DFT results

Crystal	Space group	System	Theory	Remark	Result
rutile titanium dioxide	-	H at an interstitial site paired with Mg on the Ti site, defect charge 0, electron spin 1/2, point symmetry ~C1	r2SCAN on HSE06 geometries	this charge is never the stable one	net spin on all the H atoms 0.00 electrons; net spin on all the Mg atoms 0.00 electrons; net spin on all the O atoms 1.07 electrons; net spin on all the Ti atoms -0.07 electrons
ZrSiO4	I41/amd	Y on Zr's site next to interstitial H, charge -1, spin 1/2, about C1 symmetry	r2SCAN on HSE06 geometries	this charge is never the stable one	net spin on all the H atoms 0.02 electrons; net spin on all the O atoms 0.20 electrons; net spin on all the Si atoms 0.02 electrons; net spin on all the Y atoms 0.00 electrons; net spin on all the Zr atoms 0.76 electrons
monoclinic zirconia	-	H at an interstitial site paired with Ta on the Zr site, defect charge +1, electron spin 1/2, point symmetry ~C1	HSE06	this charge is never the stable one	net spin on all the H atoms 0.02 electrons; net spin on all the O atoms 0.24 electrons; net spin on all the Ta atoms 0.66 electrons; net spin on all the Zr atoms 0.08 electrons
polar orthorhombic hafnium oxide	Pca2<sub>1</sub>, orthorhombic	H at an interstitial site paired with Ta on the Hf site, defect charge -1, electron spin 1/2, point symmetry ~C1	r2SCAN on HSE06 geometries	the electron may be partly the host's own	net spin on all the H atoms 0.05 electrons; net spin on all the Hf atoms 0.08 electrons; net spin on all the O atoms 0.23 electrons; net spin on all the Ta atoms 0.65 electrons